Calculated properties

Germanium replacing arsenic (site 3 of 4) in GaIn₆As₇ (space group P1, #1) (site fraction 1/14) was studied in N12, where its substitution energy equals 1.31 eV.